DFT results

Formula; Symmetry; Case; experiment; Method; Result
Ga2AlB3N2P4; Cm; -0.75% biaxial strain in the (001) plane; -; HSE06 hybrid DFT; lowest zone-centre optic mode frequency (negative when imaginary) 94.06 cm-1
AuO; I4₁/a; -; -; r2SCAN meta-GGA; "lowest zone-centre optic mode frequency (negative when imaginary) 48.71 cm-1; direction-averaged lattice contribution to the thermal conductivity at 300 K 10.70 W/(m·K); κ_lat ⊥ c at 300 K 10.25 W/(m·K); lattice thermal conductivity κL along c at 300 K 11.60 W/(m·K); mean phonon thermal conductivity κph at 300 K, excluding phonon-isotope scattering 10.71 W/(m·K)"
antiperovskite OPbSr₃; -; -2% (110) biaxial strain; -; GGA-PBEsol; lowest zone-centre optic mode frequency (negative when imaginary) 66.79 cm-1
BeMg₃Se₂Te₂; R3m; -; -; r2SCAN meta-GGA; lowest zone-centre optic mode frequency (negative when imaginary) 37.77 cm-1
HfNb2Mn; Immm; -; -; GGA-PBEsol; lowest zone-centre optic mode frequency (negative when imaginary) 118.5 cm-1
GaHfMgZn; Pmmm; +2.25% (010) biaxial strain; -; GGA-PBEsol; lowest zone-centre optic mode frequency (negative when imaginary) 113.0 cm-1
wurtzite ZnO; P63mc; +2.4% biaxial strain in the (10-10) plane, other dimensions held; -; MACE-MPA-0 (machine-learned potential); lowest zone-centre optic mode frequency (negative when imaginary) 92.53 cm-1
YSeI; Pmmn; -2% biaxial strain in the (001) plane; -; HSE06+D3; lowest zone-centre optic mode frequency (negative when imaginary) 40.21 cm-1
Ru₂TaZr; Fm3̄m; -; -; MACE-MPA-0 (machine-learned potential); lowest zone-centre optic mode frequency (negative when imaginary) 101.4 cm-1
IrLa₂Rh; Fm3̄m; -; -; PET-OMat-S (machine-learned potential); lowest zone-centre optic mode frequency (negative when imaginary) 24.05 cm-1
FeB-type HfSi; -; +0.5% (100) biaxial strain; -; r2SCAN meta-GGA; lowest zone-centre optic mode frequency (negative when imaginary) 108.5 cm-1
B₂Co₃Sc; P6/mmm; uniaxial strain ε = +1% along [112̄0]; -; r2SCAN meta-GGA; lowest zone-centre optic mode frequency (negative when imaginary) 160.8 cm-1
FeGe₃Ni₄; P4/mmm; -; -; r2SCAN meta-GGA; lowest zone-centre optic mode frequency (negative when imaginary) 42.55 cm-1
AuGeIn₂Sr; I4mm; uniaxial strain ε = +0.5% along [110]; -; GGA-PBEsol; lowest zone-centre optic mode frequency (negative when imaginary) 52.21 cm-1
Al4N3As; Pmm2; -; -; PET-OMAD-S (machine-learned potential); lowest zone-centre optic mode frequency (negative when imaginary) 134.2 cm-1
Al₆Si₅; R3̄c; -; -; HSE06 hybrid DFT; lowest zone-centre optic mode frequency (negative when imaginary) 76.70 cm-1
F₃NO₄Sn₃; R3; at 2.5 GPa; -; HSE06 hybrid DFT; lowest zone-centre optic mode frequency (negative when imaginary) 48.00 cm-1
zinc-blende GaN; -; uniaxial strain ε = +2.25% along [111]; "GaN (P63mc): thermal conductivity = 2 W/(cm K) (single crystal, 1e+18 carriers per cm³, in the basal plane, 298 K, n-type, laser flash), thermal conductivity = 2 W/(cm K) (single crystal, 1e+18 carriers per cm³, along c, 298 K, n-type, laser flash); unstrained GaN (P63mc): thermal conductivity = 2 W/(cm K) (300 K)"; r2SCAN meta-GGA; "lowest zone-centre optic mode frequency (negative when imaginary) 522.7 cm-1; direction-averaged lattice contribution to the thermal conductivity at 300 K 195.7 W/(m·K); κ_lat ⊥ c at 300 K 199.1 W/(m·K); lattice thermal conductivity κL along c at 300 K 188.8 W/(m·K); mean phonon thermal conductivity κph at 300 K, excluding phonon-isotope scattering 274.0 W/(m·K)"
MgLa2Y; P4mm; +0.8% biaxial strain in the (001) plane; -; GGA-PBEsol; lowest zone-centre optic mode frequency (negative when imaginary) 65.65 cm-1
OPoSr₂; P4/nmm; -; -; r²SCAN+D4; "lowest zone-centre optic mode frequency (negative when imaginary) 40.68 cm-1; average electronic part of the relative permittivity 5.295; isotropically averaged refractive index n(λ → ∞) 2.301; birefringence n∥ − n⊥ relative to the optic axis -0.118"
Cu₂SrTe₂; I4/mmm; uniaxial strain ε = -2.4% along [100]; -; r2SCAN meta-GGA; lowest zone-centre optic mode frequency (negative when imaginary) 30.56 cm-1
AlN₃PSb₃; P3m1; at the lattice parameters of In₃AlN₃P; -; r2SCAN meta-GGA; lowest zone-centre optic mode frequency (negative when imaginary) -89.82 cm-1
S; Cmme; -; -; r²SCAN+D3(BJ); lowest zone-centre optic mode frequency (negative when imaginary) 65.66 cm-1
CoNiPd₂; C2/m; -; -; SevenNet-l3i5 (machine-learned potential); lowest zone-centre optic mode frequency (negative when imaginary) 99.12 cm-1
ordered In₀.₂Ga₀.₈P₀.₈Sb₀.₂; R3m; -; -; GGA-PBEsol; lowest zone-centre optic mode frequency (negative when imaginary) 36.41 cm-1
HfInIrRh; I4̄m2; -; -; GGA-PBEsol; "lowest zone-centre optic mode frequency (negative when imaginary) 121.0 cm-1; ab-plane electron-phonon resistivity at 300 K 49.09 micro-ohm cm; c-axis electron-phonon resistivity at 300 K 3.521 micro-ohm cm; electron-phonon interaction constant lambda 0.169; electron mean free path λ (300 K) 18.68 nm"
NbRh3In2; P4/mmm; -; -; r2SCAN meta-GGA; lowest zone-centre optic mode frequency (negative when imaginary) 79.77 cm-1
AlTa₈; I4/mmm; -; -; BEEF-vdW; lowest zone-centre optic mode frequency (negative when imaginary) 61.76 cm-1
Ge₃PbTi₈; Imm2; -; -; r2SCAN meta-GGA; lowest zone-centre optic mode frequency (negative when imaginary) 94.06 cm-1
3R-S₂W; R3m; under uniaxial strain of -2.4% in the [11̄00] direction, other dimensions fixed; -; optB88-vdW; lowest zone-centre optic mode frequency (negative when imaginary) 290.9 cm-1
Ga4AsSb3; Pmm2; -; -; PET-OMat-S (machine-learned potential); lowest zone-centre optic mode frequency (negative when imaginary) 48.93 cm-1
AsB₅N₄; I4̄m2; -; -; GGA-PBEsol; lowest zone-centre optic mode frequency (negative when imaginary) 196.8 cm-1